Calculated properties

| compound | symmetry | case | functional | remark | result |
|---|---|---|---|---|---|
| ordered Ge₂.₅Si₁.₅C (11-20) surface | R3m | film thickness 7.2 Å | PBEsol | - | density of states within about 0.2 eV of the Fermi level 0.298 states/eV per atom |
| L11 PtCu | R-3m | - | optB86b-vdW | - | density of states within about 0.2 eV of the Fermi level 0.430 states/eV per atom; mean Fermi velocity 7.377 10⁵ m/s |
| BaAl4 | I4/mmm | - | PBEsol | - | density of states within about 0.2 eV of the Fermi level 0.272 states/eV per atom |
| Mn3Fe4 | R-3m | (0001) surface, 5.6 Å film | r²SCAN | - | density of states within about 0.2 eV of the Fermi level 0.767 states/eV per atom; spin polarisation near the Fermi level -35.51 %; largest spin moment on one atom 3.288 μB |
| CaC2 | Cmcm | (001) surface, 11.9 Å film | PBE | - | density of states within about 0.2 eV of the Fermi level 0.233 states/eV per atom |
| Ru | Fm-3m | (111) surface, 13.2 Å film | r²SCAN | - | density of states within about 0.2 eV of the Fermi level 1.278 states/eV per atom |
| rhombohedral antimony (11-20) surface | - | film thickness 4.3 Å | PBEsol | - | density of states within about 0.2 eV of the Fermi level 0.284 states/eV per atom |
| Cu-Sn compound CuSn₄ | Ccce | - | LDA | - | density of states within about 0.2 eV of the Fermi level 0.432 states/eV per atom |
| Ag-Cu-Sn compound Ag₂CuSn | P2₁/m | (010) surface, film thickness 9.3 Å | PBE | - | density of states within about 0.2 eV of the Fermi level 0.278 states/eV per atom |
| HfTe2 | P-3m1 | sheet, 1 layer | LDA | - | density of states within about 0.2 eV of the Fermi level 0.300 states/eV per atom |
| Nb₄FeSe₈ (niobium iron selenide) | C2/m | atomically thin sheet, 1 ML | LDA | - | density of states within about 0.2 eV of the Fermi level 0.449 states/eV per atom |
| CoNiAs2 | P-3m1 | - | PBE | - | density of states within about 0.2 eV of the Fermi level 0.675 states/eV per atom; mean Fermi velocity 4.373 10⁵ m/s |
| MoGeC₂ | P3m1 | - | PBE | - | density of states within about 0.2 eV of the Fermi level 0.425 states/eV per atom |
| B20 NiSi | P213 | (001) surface, 6.7 Å film | vdW-DF2 | - | density of states within about 0.2 eV of the Fermi level 0.372 states/eV per atom |
| Ti₂CrN₃ (titanium chromium nitride) | I4/mmm | (110) surface, film thickness 4.2 Å | PBE | - | density of states within about 0.2 eV of the Fermi level 0.387 states/eV per atom; spin polarisation near the Fermi level -17.29 %; largest spin moment on one atom 2.221 μB |
| tungsten digermanide (001) surface | I4/mmm | film thickness 8.3 Å | revPBE | - | density of states within about 0.2 eV of the Fermi level 0.658 states/eV per atom |
| Ag-Al compound AgAl₅ | C2/m | (100) surface, film thickness 21.0 Å | r²SCAN | doubtful | density of states within about 0.2 eV of the Fermi level 0.361 states/eV per atom |
| CaPd₂Ge₂ (calcium palladium germanide) | I4/mmm | (100) surface, film thickness 8.5 Å | LDA | - | density of states within about 0.2 eV of the Fermi level 0.547 states/eV per atom |
| ordered MnSi₀.₅Ge₀.₅ | P2₁ | - | PBEsol | - | density of states within about 0.2 eV of the Fermi level 0.684 states/eV per atom; spin polarisation near the Fermi level -42.51 %; largest spin moment on one atom 1.081 μB |
| Co₂NiSi₆ (cobalt nickel silicide) | Immm | - | LDA | - | density of states within about 0.2 eV of the Fermi level 0.250 states/eV per atom |
| tin | - | slab model of the (110) surface, roughly 10 Å in thickness, outermost Sn sites occupied by Ge | PBE | doubtful | density of states within about 0.2 eV of the Fermi level 0.644 states/eV per atom |
| Pt-Pd-Zn compound PtPdZn₂ | Cmcm | - | PBEsol | - | density of states within about 0.2 eV of the Fermi level 0.191 states/eV per atom |
| antimony phosphide | Aem2 | atomically thin sheet, 3L | LDA | doubtful | density of states within about 0.2 eV of the Fermi level 0.107 states/eV per atom |
| BaPbSO₆ (110) surface | F-43m | film thickness 5.9 Å | optB86b-vdW | doubtful: the cells may differ in a second way, such as a distortion that only some of them made, so their differences needn't come from the stated change | density of states within about 0.2 eV of the Fermi level 1.361 states/eV per atom |
| NiAs-type chromium monotelluride (10-10) surface | - | film thickness 3.5 Å | PBE | - | density of states within about 0.2 eV of the Fermi level 0.341 states/eV per atom; spin polarisation near the Fermi level 79.61 %; largest spin moment on one atom 3.793 μB |
| PtCoO₂ delafossite (11-20) surface | - | film thickness 5.6 Å | r²SCAN | - | density of states within about 0.2 eV of the Fermi level 0.418 states/eV per atom |
| HfNb₂TiC₄ (hafnium niobium titanium carbide) | C2/m | (010) surface, film thickness 6.3 Å | r²SCAN | - | density of states within about 0.2 eV of the Fermi level 0.458 states/eV per atom |
| CeB6 | Pm-3m | - | PBE | doubtful | density of states within about 0.2 eV of the Fermi level 0.734 states/eV per atom; spin polarisation near the Fermi level 62.70 % |
| ordered TiSi₀.₅Ge₀.₅ | Cmmm | - | revPBE | - | density of states within about 0.2 eV of the Fermi level 0.579 states/eV per atom |
| L12 La3In | Pm-3m | (111) surface, 11.7 Å film | PBE | doubtful | density of states within about 0.2 eV of the Fermi level 1.369 states/eV per atom |
| molybdenum (111) surface | Im-3m | film thickness 10.0 Å | PBE | - | density of states within about 0.2 eV of the Fermi level 0.779 states/eV per atom |
| TaWC (tantalum tungsten carbide) | P3m1 | (11-20) surface, film thickness 7.7 Å | LDA | - | density of states within about 0.2 eV of the Fermi level 0.753 states/eV per atom |